According to HSE06 on r2SCAN geometries, an O atom (bonded to 2 In and 1 Ga; 3.62 Å from the defect) at an O vacancy (charge 0; the missing O was bonded to 2 In and 1 Ga; nearest metals In at 1.7 Å, In at 2.1 Å, Ga at 2.4 Å, Ga at 3.1 Å and Ga at 3.4 Å) in a-InGaZnO4 (cooling rate 270 K/ps) (remark: such values missed their lab check; a learned potential made the glass; the structure isn't a minimum in HSE06) has a nuclear quadrupole coupling constant C_Q of ¹⁷O of 5.78 MHz.